First-principles data

Formula  Symmetry  System  Theory  Result
ScMn2AlC  P4/mmm  spins ferromagnetic  DFT-LDA  V/N 12 Å³ per atom
L12 Pd3Fe  -  -  DFT (PBE)  lowest ω_opt(Γ) (< 0 if imaginary) 125.4 cm^-1